| Crystal | Symmetry | Method | Result |
|---|---|---|---|
| KLi3PbO4 | No. 2 | r²SCAN | electron mass (at 21° from [1−10]) 0.48 m_e; electron mass (at 17° from [01−1]) 0.57 m_e; electron mass (at 14° from [111]) 0.61 m_e |
| KReF6 | No. 166 | r²SCAN | electron mass (in the ab plane) 7.2 m_e; electron mass (along c) 8.3 m_e |